Simulation summary

Q: What does r2SCAN give for a (10-10) slab of La6RhCo2 (space group P-31m, No. 162) (slab thickness = 12.1 Å)?
A: The mean distance to the closest neighbouring atom is 2.627 Å, the slab thickness d between the centres of the outermost atoms is 10.11 Å and the shortest interatomic distance d_min is 2.480 Å.

Q: What does LDA give for a (001) slab of rock-salt silver chloride (space group Fm-3m, No. 225) (slab thickness = 8.2 Å) (remark: doubtful: it includes the strain energy of another functional's geometry)?
A: The specific surface energy is 0.37 J m⁻².

Q: What does PBEsol give for a (001) slab of scandium monosilicide (space group Pnma, No. 62) (slab thickness = 5.3 Å)?
A: The vacuum work function is 3.77 eV.

Q: What does DD-RSH-CAM give for a substitutional Se impurity at the Br site (Se_{Br}) in silver tetrabromomercurate (space group I-42m, No. 121) (site fraction 1/20)?
A: The calculated energy separation between the highest filled and lowest empty states is 2.208 eV, the total spin moment per cell is 1 μB and the maximum atom-resolved spin moment is 0.512 μB.

Q: What does PBEsol give for a neutral Te-on-Au antisite in K5AuO2Te (space group P4/mmm) (36-atom cell)?
A: The total spin moment per cell is 0.999 μB and the maximum atom-resolved spin moment is 0.203 μB.

Task: estimate the PBEsol result for a neutral H interstitial in Cs2CuMnCl6 (space group I4/mmm) (30-atom cell, from the pure elements) (remark: doubtful).
Answer: formation energy E_f 0.50 eV

Task: estimate the SCAN+rVV10 result for an ultrathin sheet of Hf2TaS4Se2 (space group C2/m, No. 12) (3 monolayers).
Answer: mean density of states in a window of roughly ±0.2 eV centred on EF 0.330 states/eV per atom

Task: estimate the HISS result for a (11-20) slab of LaZnPS (space group R-3m, No. 166) (slab thickness = 8.6 Å).
Answer: IP 4.92 eV

Q: What does PBEsol give for Ba2CaB2Se5S (space group P1, No. 1)?
A: The enthalpy of formation is -1.19 eV/atom.

Q: What does rev-vdW-DF2 give for a neutral missing Ni atom (v_{Ni}) in Ir2Ni (space group Pnma, No. 62) (periodic cell with 24 atoms)?
A: The mean density of states in a window of roughly ±0.4 eV centred on EF is 1.342 states/eV per atom.

Task: estimate the PET-OMat-S (machine-learned potential) result for Mg2YPd (space group Cmcm, No. 63).
Answer: softest optical mode frequency at q = 0 (negative if unstable) 70.08 cm-1

Task: estimate the MS-B86bl result for a neutral Y-on-Pt antisite defect (Y_{Pt}) in YRhPt (space group Imma, No. 74) (periodic cell with 36 atoms).
Answer: mean density of states in a window of roughly ±0.4 eV centred on EF 0.715 states/eV per atom

Task: estimate the PBEsol result for Sc4RhPd3 (space group P4/mmm, No. 123).
Answer: cell volume per atom 17.1 Å3/atom

Task: estimate the PBEsol+DMFT result for Ti2VPtN (space group Cmmm, No. 65).
Answer: largest persistent d-electron local moment in the paramagnet 0.675 μB, largest instantaneous d-shell moment m_inst 1.963 μB and QP mass enhancement 1.604

Q: What does LDA give for a (110) slab of Ca2Bi3 (space group C2/m, No. 12) (slab thickness = 12.0 Å) (remark: doubtful: it includes the strain energy of another functional's geometry)?
A: The specific surface energy is 0.53 J m⁻².

Task: estimate the LDA result for a (11-20) slab of Ni2AgAl3 (space group P3m1, No. 156) (slab thickness = 8.3 Å).
Answer: vacuum work function 4.40 eV